zinc-blende ZnS, diffusion of S-site Cl via S vacancies, singly positive; RPA+ on HSE06's orbitals (remark: this method missed its lab check); migration barrier (in all three dimensions) 3.04 eV
hexagonal intermetallic ZrAuGa (P6$_{3}$/mmc), neutral Ga vacancy (V$_\text{Ga}$), Ga-rich; r²SCAN; defect formation energy 1.83 eV
fluorite-type calcium fluoride, migration of the O interstitial, doubly negative; RPA+ on r2SCAN's orbitals (remark: In r2SCAN a form with the displaced host atom further from the guest, or the host further rearranged, lies up to 0.1 eV below the lowest compact form; this method missed its lab check); migration barrier (in all three dimensions) 1.55 eV
cubic diamond (carbon), B–vacancy pair (B$_\text{C}$–V$_\text{C}$); HSE06 (remark: shallow levels aren't counted); highest stable charge 1 e